Simulation summary

1. gaseous SiCl3(hmds), name: (bis(trimethylsilyl)amino)trichlorosilane: ωB97M-V//ωB97X-D3(BJ) Cl 3p share of the extra electron's orbital in the relaxed anion 36 %, Si 3p share of the extra electron's orbital in the relaxed anion 28 %, Si 3s share of the extra electron's orbital in the relaxed anion 27 %, root-mean-square radius of the extra electron's orbital in the relaxed anion 2.1 Å